Computed values

r²SCAN run on O3-NaRhO₂ finished: formation enthalpy = -1.4 eV/atom
r²SCAN run on Dy₃Er₃Pb₂B₂ (Amm2, #38) finished: formation enthalpy = -0.5 eV/atom